Computed values

Formula & System & Method & Remark & log10(equilibrium coverage) of the molecularly adsorbed species at 250 °C, as a fraction of sites and with reactions neglected \\
\hline
bare TiN(100) & tricarbonyl(trimethylenemethane)ruthenium adsorbed on a full inhibitor layer of phenol (bound by phenol → C6H5O* + ½ H2; 5.6 per nm²), 1.78 nm² cell, gas at 10 Pa & transition-state theory on optB88-vdW//r2SCAN+rVV10 & not checked against measurements; with estimated vibrations & -9.4 \\
amorphous HfO2 with 6.7 OH per nm² & octylphosphonic acid adsorbed, 2.39 nm² cell, gas at 10 Pa & transition-state theory on r2SCAN+rVV10 & not checked against measurements; one patch of a glass that a learned potential made & 0.0 \\
clean W(110) & tetrakis(dimethylamido)molybdenum adsorbed on a full inhibitor layer of aniline (bound by aniline → C6H6N* + ½ H2; 2.7 per nm²), 1.48 nm² periodic slab, gas held at 10 Pa & transition-state theory on rev-vdW-DF2//r2SCAN+rVV10 & not checked against measurements; with estimated vibrations & -8.8 \\
clean Cu(111) & tetrakis(dimethylamido)hafnium adsorbed on a full inhibitor layer of 1,3-diisopropylimidazol-2-ylidene (bound by IiPr → IiPr*; 1.3 per nm²), 1.48 nm² periodic slab, gas held at 10 Pa & transition-state theory on optB88-vdW//r2SCAN+rVV10 & not checked against measurements; with estimated vibrations & -5.1 \\
amorphous SiO2 with 4.1 OH/nm² & tricarbonyl(trimethylenemethane)ruthenium adsorbed on a full inhibitor layer of (dimethylamino)dimethyl(octyl)silane (bound by SiMe2(nOct)(NMe2) + H* → SiC10H23* + C2H7N; 2.8 per nm²), less one molecule per cell,, 1.45 nm² periodic slab, gas held at 10 Pa & transition-state theory on HSE06-D3(BJ)//r2SCAN+rVV10 & not checked against measurements; one patch of a glass that a learned potential made; the reference layer relaxed to a lower form; the slab has a lower form; with estimated vibrations & -8.1 \\
clean Mo(110) & H2 adsorbed on a full inhibitor layer of N,N-dimethylaniline (bound by PhNMe2 → C8H10N* + ½ H2; 2.0 per nm²), 1.54 nm² periodic slab, gas held at 10 Pa & transition-state theory on r2SCAN+rVV10 & this method missed its lab check on layers' densities and losses & -7.3 \\
bare Ru(0001) & tricarbonyl(trimethylenemethane)ruthenium adsorbed on a full inhibitor layer of phenylphosphonic acid (bound by PhPO3H2 → PC6H6O3* + ½ H2; 1.9 per nm²), 1.57 nm² cell, gas at 10 Pa & transition-state theory on optB88-vdW//r2SCAN+rVV10 & not checked against measurements; with estimated vibrations & -7.2 \\